Calculated properties

According to detailed balance with unit sticking on r²SCAN+rVV10//rev-vdW-DF2, cyclo[CH(SiI3)CHCHCHCH] adsorbed on Si-terminated C49-TiSi2(021) (axes a < c < b) (remark: the same calculation in rev-vdW-DF2 missed its lab check on binding energies) has a base-10 logarithm of the desorption rate constant in s⁻¹ at 200 °C of 4.2, a base-10 logarithm of the desorption rate constant in s⁻¹ at 300 °C of 6.9 and a base-10 logarithm of the desorption rate constant in s⁻¹ at 400 °C of 8.8.
According to RPBE, As substituting for Si at the (111) twin boundary in MnP-type NiSi (one solute atom per 1.14 nm²) (remark: not checked against measurements; the cut leaves faces that lie above the crystal's plain ones) has a solute-induced change in the work of separation per solute atom in the Rice-Wang model, lowest-energy site on either fracture surface (negative = embrittling) of -1.06 eV.
According to r2SCAN meta-GGA, an O atom (bonded to 3 In and 1 Ga; 2.95 Å from the defect) at interstitial H (charge -1; as a hydroxyl; nearest metals Ga at 2.5 Å, Ga at 2.7 Å, In at 2.7 Å, Zn at 2.7 Å and Ga at 2.8 Å) in amorphous InGaZnO4 (remark: such values missed their lab check; a learned potential made the glass; it may ionize in a larger cell; metals trap two of the electrons, and in HSE06 such forms are almost never as stable as charge +1; includes a lasting rearrangement of the glass) has a nuclear quadrupole coupling constant C_Q of ¹⁷O of 1.67 MHz and a η$_Q$ of 0.82.
According to r²SCAN+rVV10//rev-vdW-DF2, the reaction O2* → 2 O* on Ru/Si-terminated CsCl-type RuSi(110) precovered with 13.4 O per nm² (cell cross-section 0.97 nm^2) (remark: not checked against measurements; the surface itself rearranges; the layer rearranges into a higher form than its reference, and a lower one may exist; an adsorbed state may be short-lived; it may split as it lands; the layer rearranges into a lower form than its reference; the layer has a lower arrangement that the search missed; may include a further rebuilding of the surface) has a ΔE$_r$ (each adsorbed species calculated separately) of -3.95 eV.
At the DD-r²SCAN level, a Cr$_\text{i}$ center in c-Si (most favourable atomic arrangement for each defect charge) shows a triply degenerate eigenvalue of the elastic dipole tensor (q = +1, E$_F$ = E$_v$, > 0 for dilatation of the crystal) of 5.1 eV.
According to PBE0-D3(BJ), the gas-phase reaction BH2Ph → BH + C6H6 (remark: not checked against measurements) has a one-step activation enthalpy at 298 K of 407.3 kJ/mol and a single-step entropy of the transition state relative to the reactants at 298 K and 1 bar of 18 J/(mol K).
At the a collision-limit estimate on PBE0-D3(BJ) with Lindemann falloff level, the gas-phase reaction Al(hfac)Cl2 → Al(CF3C(O)CHCO)Cl2 + CF3 (hfac: hexafluoroacetylacetonate) (remark: not checked against measurements) shows a common logarithm of an upper bound to k in s⁻¹ at 300 °C, N$_2$ bath gas at 100 Pa of -14.0.
At the r²SCAN-D4//ωB97X-D3(BJ) level, gaseous NbCl2⁺ (triplet, cation of: niobium dichloride) (remark: the singlet is spin-contaminated, so the true gap is probably about twice this) shows a singlet–triplet electronic energy gap (E$_S$ − E$_T$) of 0.29 eV.
At the r²SCAN+rVV10 level, the reaction P-O + HF → P-F + H-O of one molecule with one P-O bond in borophosphosilicate glass with three B and two P to 14 Si (modelled as Si28B6P4O75) (at one 1.57 Å bond picked as typical, with the attacked P bonded to 4 O, and the leaving O to 1 P and 1 Si at an angle of 134° to the bond) (remark: this method missed its lab check on reaction energies; the glass is a bond-switching model) shows a ΔG$_{rxn}$ (25 °C, each gas at 1 bar) of 0.25 eV, a ΔG$_{rxn}$ (400 °C, each gas at 1 bar) of 0.80 eV and a ΔG$_{rxn}$ (900 °C, each gas at 1 bar) of 1.52 eV.
At the PBE0-D3(BJ) level, the gas-phase reaction Si(OMe)3(OCH2CF3) → Si(OMe)3 + OCH2CF3 (remark: not checked against measurements) shows a DH_298 (bond dissociation enthalpy) of 497.4 kJ/mol and an entropy of reaction at 298 K and 1 bar of 199 J/(mol K).
According to r²SCAN+rVV10, the etch step (*N)2(*NH)Si(CH3) + H2O(g) → (*N)2Si(CH3)(OH)···*NH2 (H2O adding across the Si-N back bond (to *NH)) on β-Si$_3$N$_4$(0001) (NH$_2$: 6.0 nm⁻², NH: 6.0 nm⁻²) (supercell cross-section 1.50 nm²) (remark: charges from the smooth valence density) has a total QTAIM charge of the gas-derived atoms at the transition state of -0.19 e and a net Bader charge on the atoms originating from the gas, with the products adsorbed of -0.34 e.
At the ωB97M-V/SMD//B3LYP-D4 with 12 explicit outer waters level, the dissociation of aqueous [Ag(OH)(H2O)] into H⁺ and [Ag(OH)2]⁻ (remark: this method missed its lab check; the method's mean absolute error on like measurements is 1.6 log units) shows an acid dissociation constant (pKa) at 25 °C of 10.6 and a ΔG°_rxn(25 °C) of 60.4 kJ/mol.
At the rev-vdW-DF2 level, the reaction IrH(PF3)4(g) + 23/3 NH3(g) → Ir(s) + 23/6 N2(g) + 4 PH3(g) + 12 HF(g) (remark: this method missed its lab check, putting depositions too far uphill) shows a reaction energy without zero-point or thermal corrections of 14.07 eV, a reaction free energy at 200 °C with each gas at 1 bar of 4.67 eV, a reaction free energy at 300 °C with each gas at 1 bar of 3.05 eV and a reaction free energy at 400 °C with each gas at 1 bar of 1.42 eV.
At the ωB97X-D3(BJ) level, the gas-phase insertion pathway from SiH$_2$Cl$_2$ + SiF$_2$ to SiH$_2$ClSiClF$_2$ shows an internuclear distance R(Si-Cl) of the ruptured bond in the reaction product of 3.59 Å, a Mayer bond order (MBO) of the cleaved Si–Cl bond in the product of 0.03, a Si-Si distance (new bond in the product) of 2.32 Å, a Si-Si Mayer bond order (new bond in the product) of 0.91, an interatomic distance R(Si-Cl) of the newly created bond in the product of 2.03 Å and a MBO(Si–Cl) for the new bond in the product of 1.23.
At the rev-vdW-DF2 level, CH3 adsorbed on Al/Ir-terminated IrAl(110) (remark: this method missed its lab check on binding energies) shows a free energy of adsorption with harmonic vibrational contributions at 200 °C and 10 Pa of -0.86 eV, a free energy of adsorption with harmonic vibrational contributions at 300 °C and 10 Pa of -0.64 eV and a free energy of adsorption with harmonic vibrational contributions at 400 °C and 10 Pa of -0.42 eV.
According to r²SCAN+rVV10//rev-vdW-DF2, the reaction SiH2N(C(CH3)(NCH(CH3)2))(CH(CH3)2)* → SiHN(C(CH3)(NCH(CH3)2))(CH(CH3)2)* + H* on Si-terminated NiSi2(111) (remark: the same calculation in rev-vdW-DF2 missed its lab check) has a forward barrier E$_a$,fwd, referenced to the adsorbed reactant of 0.70 eV.
According to transition-state theory on rev-vdW-DF2//r²SCAN+rVV10, Mo(CO)6 adsorbed on a full inhibitor layer of iodoethane (bound by EtI + H* → C2H5* + HI; 4.5 per nm²), less one molecule per cell, on amorphous Al$_2$O$_3$ with 7.2 OH/nm² (1.11 nm² supercell, gas pressure 10 Pa) (remark: not checked against measurements; one patch of a glass that a learned potential made; the slab has a lower form; with estimated vibrations) has a lg θ$_{eq}$ for molecular adsorption at 250 °C, with no reactions considered of -8.9.
At the LAK on r²SCAN geometries level, an H atom (neighbours Zn at 1.80 Å (which has 4 O), In at 2.29 Å (5 O), In at 2.41 Å (4 O); nearest O at 2.33 and 2.47 Å) with the most spin in its sphere at an O vacancy holding two H (charge +1; as two H on metals; the missing O was bonded to 3 In and 1 Zn; nearest metals In at 2.2 Å, In at 2.2 Å, In at 2.5 Å, Zn at 2.6 Å and In at 3.3 Å) in a-In-Zn-O (cation ratio In:Zn = 2:1) (remark: a learned potential made the glass; the structure isn't a minimum in HSE06; this form is never the stable one in HSE06) shows a ¹H isotropic hyperfine coupling constant of 766 MHz, a principal ¹H hyperfine coupling constant of least magnitude of 763 MHz, a principal ¹H hyperfine coupling constant of intermediate magnitude of 766 MHz and a ¹H HFCC (largest-magnitude principal component) of 768 MHz.
At the r²SCAN+rVV10//rev-vdW-DF2 level, CH$_3$F* on Mo(321) (remark: the same calculation in rev-vdW-DF2 missed its lab check on binding energies) shows a free energy of adsorption with harmonic vibrational contributions at 200 °C and 10 Pa of 0.42 eV, a free energy of adsorption with harmonic vibrational contributions at 300 °C and 10 Pa of 0.62 eV and a free energy of adsorption with harmonic vibrational contributions at 400 °C and 10 Pa of 0.82 eV.
According to HSE06-D3(BJ)//r²SCAN+rVV10 with a CCSD(T) cluster correction, the etch step (*O)3SiF + CF2(g) → (*O)2SiF-CF2-*O (CF2 inserting into the Si-O back bond) on (101) surface of α-cristobalite SiO$_2$ with 4.9 fluorine atoms per square nanometer (supercell cross-section 1.63 nm²) (remark: r2SCAN+rVV10 missed its lab check on barriers) has a forward barrier from the adsorbed state of 0.90 eV, an E$_{TS}$ (relative to separated reactants) of 0.72 eV, a reverse barrier height of 1.06 eV and an overall E$_a$ (max. rise from any state to a later state) of 0.90 eV.
At the r²SCAN-D4//ωB97X-D3(BJ) level, the ionizing electron–InCl$_3$(NH$_3$) collision in the gas phase that yields the InCl$_3$ cation, a neutral NH$_3$ fragment and 2 free electrons (remark: not checked against measurements) shows a thermochemical onset at 0 K of 12.02 eV.
At the r²SCAN+SOC level, hexagonal CaHg$_3$ (P6$_3$/mmc, #194) (r²SCAN geometry) shows a ballistic conductance per unit area across the (0001) plane of 0.474 ×10¹⁵ S/m², a ballistic conductance per unit area across the (10$\bar{1}$0) plane of 0.475 ×10¹⁵ S/m², a ballistic conductance per unit area across the (11$\bar{2}$0) plane of 0.483 ×10¹⁵ S/m² and a ballistic conductance per unit area across the (10$\bar{1}$1) plane of 0.493 ×10¹⁵ S/m².
According to r²SCAN+rVV10, the reaction CoCp(CO)2 → Co(C5H5)(CO)* + CO* (CoCp(CO)2 = dicarbonyl(cyclopentadienyl)cobalt) at a full inhibitor layer of butanethiol (bound by BuSH → C4H9S* + ½ H2; 5.7 per nm²) on bare Ru(0001) (1.57 nm² cell) (remark: not checked against measurements; a spectator ligand has slipped on or left its metal; the inhibitors move aside, over an unknown barrier) has a reaction energy from the separated reactants to the adsorbed products of 1.43 eV.
According to collision-limit rate theory on r²SCAN-D4//ωB97X-D3(BJ), the silyl-transfer reaction ScCl$_3$ + SiHCl$_3$ → Sc(SiCl$_3$)Cl$_2$ + HCl in the gas phase (remark: not checked against measurements; no saddle was found, and the real rate may be far lower; a second search found a slower path, over a saddle) has an upper bound on log10(k$_∞$/cm³ molecule⁻¹ s⁻¹) at 100 °C of -30.7, an upper bound on log10(k$_∞$/cm³ molecule⁻¹ s⁻¹) at 200 °C of -26.3, an upper bound on log10(k$_∞$/cm³ molecule⁻¹ s⁻¹) at 300 °C of -23.5 and an upper bound on log10(k$_∞$/cm³ molecule⁻¹ s⁻¹) at 400 °C of -21.4.
At the r²SCAN + a Boltzmann size-effect model level, cubic LiIrIn$_2$ (Fm$\bar{3}$m, #225) ((001) single crystal, transport along [110], fully diffuse surface scattering (p = 0)) (remark: not checked against measurements; its bulk resistivity comes from a calculation that missed its lab check) shows a thin-film resistivity at 295 K and 5 nm thickness of 19.5 μΩ-cm, a thin-film resistivity at 295 K and 10 nm thickness of 14.6 μΩ-cm and a thin-film resistivity at 295 K and 20 nm thickness of 11.7 μΩ-cm.
At the r²SCAN+rVV10//rev-vdW-DF2 level, SiH$_3$CH$_3$ on Si/Ti-terminated Ti$_5$Si$_3$(0001) (remark: the same calculation in rev-vdW-DF2 missed its lab check; run without spin, with rev-vdW-DF2's change with spin added; the program warned about an electronic state) shows an adsorption energy (negative values indicate binding) of -2.66 eV and a formation energy referenced to gas-phase CH$_4$, SiH$_4$ and H$_2$ of -2.40 eV.
According to scalar-relativistic ωB97M-V, the He + Mn system (two neutral atoms in free space) (energies in the center-of-mass system, collision at zero impact parameter, lowest state found) (remark: not checked against measurements) has a distance of closest approach at 1 eV of 1.860 Å, a distance of closest approach at 3 eV of 1.404 Å, a distance of closest approach at 10 eV of 1.054 Å, a distance of closest approach at 30 eV of 0.795 Å, a distance of closest approach at 100 eV of 0.540 Å and a distance of closest approach at 300 eV of 0.3653 Å.
At the PBEsol ΔSCF on r²SCAN+rVV10 geometries level, a Mg atom (bonded to 3 C, and to Co and Si of the surface) of intact adsorbed MgCp2 on clean CoSi$_2$(111) surface with Si–Co–Si trilayer termination (surface coverage 0.91 nm⁻²) (remark: not checked against measurements; partly dissociated, with a bond stretched by over 18%) shows a core-level Mg 2p3/2 binding-energy shift (relative to Mg bonded to 10 C in gaseous MgCp2, after adding the adsorbate-free surface's work function) of -0.91 eV.
According to scalar-relativistic Hartree-Fock, an isolated pair of neutral Y and Ru atoms (lowest electronic state found, relative to the separate atoms) (remark: not checked against measurements) has a potential energy of interaction with the atoms 0.7 Å apart of 847.0 eV, a potential energy of interaction with the atoms 0.8 Å apart of 516.8 eV, a potential energy of interaction with the atoms 0.9 Å apart of 311.3 eV, a potential energy of interaction with the atoms 1 Å apart of 187.4 eV, a potential energy of interaction with the atoms 1.1 Å apart of 113.9 eV and a potential energy of interaction with the atoms 1.2 Å apart of 69.62 eV.
At the r²SCAN ΔSCF level, the V$_\text{S}$-V$_\text{S}$ associate in 2H-MoS$_2$ (P6$_3$/mmc, #194) (2H polytype, at the measured lattice, charge 0, atom: S with 3 Mo at 2.38 to 2.44 Å, 3.1 Å from the defect) (remark: such values missed their lab check, which had only other elements) shows a ΔE$_B$(S 2p) relative to the perfect crystal of 0.07 eV, a S 2p initial-state CLS vs. defect-free bulk of 0.11 eV and a final-state relaxation contribution to the S 2p BE shift from the perfect-lattice value of -0.04 eV.
According to transition-state theory on rev-vdW-DF2//r²SCAN+rVV10, NH3 adsorbed on a full inhibitor layer of acetic acid (bound by AcOH → C2H3O2* + ½ H2; 7.4 per nm²) on bare W(110) surface (1.48 nm² supercell, gas pressure 10 Pa) (remark: r2SCAN+rVV10 missed its lab check on layers' densities and losses) has a lg θ$_{eq}$ for molecular adsorption at 250 °C, with no reactions considered of -8.2.
At the r2SCAN meta-GGA level, bismuth at the Σ17 (410)[001] symmetric tilt boundary in face-centered cubic copper (segregation site: most open Cu, boundary area per solute atom = 0.79 nm²) (remark: this method missed its lab check) shows a segregation energy ΔE$_{seg}$ from a bulk Cu substitutional site (negative if bound) of -1.74 eV.